Computed values

Calculations on a sheet of SnCdS2 (space group R3m) (2 layers) with r2SCAN+D3(BJ) (remark: doubtful) yield an electron affinity of 4.45 eV. With HSEsol, we obtain for Pb substituting for Al (next to 1 Al and 3 Te) in a sheet of Al2TeSe (1 in 18) (remark: doubtful) an electron affinity of 3.96 eV. Calculations on the (100) surface of Mg5CdO6 (space group C2/m) (4.6 Å film) with r²SCAN yield an electron affinity of 3.47 eV. Calculations on a sheet of GaS with GGA-PBEsol yield an electron affinity of 3.80 eV. Calculations on ZnCdMgO3(11-20) (space group P3m1) (6.7 Å film) with GGA-PBE yield an electron affinity of 4.31 eV. Calculations on the (100) surface of zirconia (ZrO2) (space group Pca21) (5.3 Å film) with optB88-vdW yield an electron affinity of 3.64 eV. Measurements on ZrO2 (phase not stated) find an electron affinity of 2.5 eV. With GGA-PBE, we obtain for double perovskite barium yttrium tantalate(110) (space group Fm-3m) (12.0 Å film) an electron affinity of 2.79 eV. With PBE+D3(BJ), we obtain for a sheet of BiLiBr4 (space group C2/m) (2 layers) an electron affinity of 4.45 eV. Calculations on Al2GaSb3(010) (space group Imm2) (13.0 Å film) with GGA-PBEsol yield an electron affinity of 4.20 eV. With GGA-PBEsol, we obtain for the (010) surface of NbVO5 (space group Cm) (7.4 Å film) an electron affinity of 5.04 eV. With GGA-PBEsol, we obtain for the (100) surface of LaSbTe (space group P4/nmm) (4.4 Å film) an electron affinity of 4.83 eV. Calculations on α-quartz silica(0001) (space group P3121) (5.5 Å film) with HSE06@PBE yield an electron affinity of 4.21 eV. When SiO2 (amorphous) is measured, the electron affinity is 0.9 eV (298 K). Calculations on SnGe(110) (space group F-43m) (4.4 Å film, hydrogen-capped) with PW91 yield an electron affinity of 3.60 eV. With r²SCAN, we obtain for RbO3Br(11-20) (space group R3m) (9.2 Å film) an electron affinity of 2.22 eV. Calculations on the (11-20) surface of Al2AsBi (space group R3m) (4.2 Å film) with revPBE yield an electron affinity of 3.44 eV. With HSE06, we obtain for tetragonal platinum(II) sulfide(101) (9.0 Å film) an electron affinity of 4.87 eV.